{"formula": "adsorbate-free β-Si3N4(0001)", "case": "C atom (in C8H12Pt; bonded to H, 2 C and Pt) of reacted Pt(MeCp)Me3 (split into C9H15Pt (on N and Si) and H (on N)), coverage 0.67 per nm²", "xc": "HSE06 ΔSCF on r2SCAN+rVV10 geometries", "remark": "not checked against measurements; the surface is metastable, as it has a lower form; other products may be lower; less sure, as electrons probably drifted into a level that the hole pulls down", "core-level C 1s binding-energy shift (relative to C bonded to H, 2 C and Pt in gaseous Pt(MeCp)Me3, a mean over 2 such atoms) [eV]": 1.13}